Computed values

| compound | symmetry | functional | shortest Ni–Ga bond length [Å] | shortest Cu–Ga bond length [Å] |
|---|---|---|---|---|
| orthorhombic Cu3Ga8Ni2 | Cmmm | r2SCAN | 2.37 | 2.52 |